With LAK on r2SCAN geometries, we obtain for an O atom (neighbours Ga at 2.01 Å (which has 5 O), Zn at 2.07 Å (5 O), In at 2.16 Å (4 O), In at 2.35 Å (6 O); 2.1 Å from the defect) at an O vacancy (charge +1; the missing O was bonded to 2 In and 1 Ga; nearest metals In at 1.9 Å, In at 2.0 Å, Ga at 2.1 Å, Ga at 2.9 Å and In at 3.5 Å) in amorphous InGaZnO4 of low density (5.24 g/cm³) (remark: a learned potential made the glass; this form is never the stable one in HSE06) a net s spin on the atom (in its PAW sphere) of 0.010 electrons and a net p spin on the atom (in its PAW sphere) of 0.086 electrons.